Calculated properties

Crystal & System & Method & Remark & Infrared intensity gained (per cell, as that of one line of the same height) [km/mol] \\
\hline
otherwise bare Si(001)-2×1 & gain peak (mostly the Si-H stretch of SiH bonded to Ge and two Si) in the infrared difference spectrum (after less before, reacting groups only, field normal to the surface, 20 cm-1 line width) of the step SiH2* → SiH* + H* (bridging neighbouring atoms of two dimers in one row (Si and Ge)), 2.4 nm² cell & r2SCAN+rVV10 & not checked against measurements; this method's intensities are noisy on Si and Ge, and weak ones by twofold or more; the product may have lower forms & 3.5 \\